a-HfO2 with an OH site density of 6.7 sites/nm², reaction OH* + OctSH → C8H17S* + H2O (OctSH = 1-octanethiol), 2.39 nm² cell by r2SCAN+rVV10 (remark: one patch of a glass that a learned potential made) → dTS(H–O) of the bond formed in the reaction 1.31 angstrom, dTS(Hf–S) of the bond formed in the reaction 2.83 angstrom, dTS(S–H) of the bond cleaved in the reaction 1.59 angstrom, dTS(Hf–O) of the bond cleaved in the reaction 2.22 angstrom, lower bound on the magnitude of the imaginary vibrational frequency at the transition state 765 cm⁻¹, zero-point energy correction to the transition-state energy relative to the separated reactants -0.02 eV